We ran r2SCAN on GaPtDy in No. 62 and found that its relative increase in electrical resistivity with temperature at 300 K is 0.35 % per K, its specific electrical resistance at 77 K is 7.3 μΩ·cm, its resistivity of a 8 nm nanowire along the most favorable of the three axes at 300 K is 39 μΩ·cm, its 300 K current-weighted mean free path of conduction electrons is 4.8 nm, its τ_Drude (300 K) is 7.9 fs and its electronic thermal conductivity κe at 300 K estimated using the Wiedemann-Franz law is 21 W/(m K).
When MgCu2SiSe2S2 in No. 5 (T = 600 K) is calculated with r2SCAN, the median heat-carrier MFP is 54 nm, the median group velocity of heat-carrying phonons is 2.6 km s⁻¹ and the median relaxation time τ of the heat carriers is 20 ps.
We ran r2SCAN on CdCeNa2O4 in No. 10 and found that its rms vibrational amplitude of sodium along a single axis at T = 0 K is 0.067 Å, its rms vibrational amplitude of cerium along a single axis at T = 0 K is 0.032 Å, its rms vibrational amplitude of cadmium along a single axis at T = 0 K is 0.039 Å and its rms vibrational amplitude of oxygen along a single axis at T = 0 K is 0.060 Å.
When strontium orthogermanate in No. 33 is calculated with r2SCAN, the powder SHG coefficient is 0.08 pm/V, the d_max for E(2ω) ∥ E(ω) is 0.14 pm/V and the Miller's rule coefficient Δ is 0.007 pm/V.